DFT results

wurtzite Al0.67Sc0.33N(0001) film sandwiched between two Pt(111) electrodes under short-circuit boundary conditions, 8 cation planes thick, ordered alloy with zigzag chains of the rarer cation, fcc Pt strained to fit the film, abrupt single-domain model, with Si in place of all the outermost cations at its top interface, polarized away from the top interface, at the interface that the polarization points away from; r2SCAN+rVV10 (remark: not checked against measurements; the film reconstructed here); areal number density of film N to electrode Pt contacts 7.2 per nm²; shortest contact distance between film N and electrode Pt atoms 2.14 angstrom; mean contact distance d(N_film–Pt_electrode) 2.21 angstrom; areal number density of film Si to electrode Pt contacts 10.9 per nm²; shortest contact distance between film Si and electrode Pt atoms 2.22 angstrom; mean contact distance d(Si_film–Pt_electrode) 2.38 angstrom